## PbAtI in Cm, monoclinic
DFT-HSE06 results
remark: doubtful: it includes the strain energy of another functional's geometry
PbAt2–PbI2 mixing energy (P63mc endmembers as reference): 0.500 meV atom⁻¹